DFT results

Compound & Case & Theory & Remark & Result \\
\hline
parallel-aligned BN homobilayer undergoing in-plane interlayer translation from Ab Bc to Ab Ca registry & under +2% biaxial strain, stacking listed bottom to top, anions in uppercase & optB86b-vdW & not checked against measurements & a (constrained to the lattice constant of an identically strained monolayer) 2.560 Å; change in electrostatic potential difference across the slab (vacuum above minus vacuum below) -308.0 mV; switchable 2D sheet polarization (half the size of the change in dipole per area normal to the plane) 1.364 pC/m; 2D elastic stiffness constant C$_{11}$ of the monolayer 253.7 N/m; 2D elastic stiffness constant C$_{12}$ of the monolayer 42.3 N/m \\
antiparallel PtS$_{2}$ bilayer undergoing an interlayer translation from the AbC AcB to the AbC BaC registry & 8 GPa out-of-plane compression, bottom-to-top site notation, anions capitalized & DFT-LDA & not checked against measurements & lattice constant set equal to that of the freestanding monolayer 3.519 Å; change in electrostatic potential difference across the slab (vacuum above minus vacuum below) -399.3 mV; switchable 2D sheet polarization (half the size of the change in dipole per area normal to the plane) 1.768 pC/m; sliding energy barrier 84.86 meV per unit cell; interlayer sliding barrier per unit area 7.915 meV Å⁻²; critical shear stress for interlayer sliding 1920 MPa \\
5-layer stack of MoS2 in AbA CaC BcB CaC AcA stacking & site order: bottom to top, uppercase = anion & rev-vdW-DF2 & not checked against measurements & lattice constant set equal to that of the freestanding monolayer 3.163 Å; interlayer binding energy per unit area per interface 22.69 meV Å⁻²; electrostatic potential jump from the vacuum below to the vacuum above 62.9 mV; vertical 2D polarization (up is positive) 0.557 pC/m \\
monolayer MoSe$_{2}$ capped with two WSe$_{2}$ layers in an overall AbA BaB AcA registry (lowest layer first) & site letters run upward, cations lowercase and anions uppercase, layers constrained to equal in-plane lattice constants & optB86b-vdW & not checked against measurements & in-plane lattice constant 3.295 Å; interlayer binding energy per unit area per interface 25.01 meV Å⁻²; electrostatic potential jump from the vacuum below to the vacuum above -10.7 mV; vertical 2D polarization (up is positive) -0.095 pC/m \\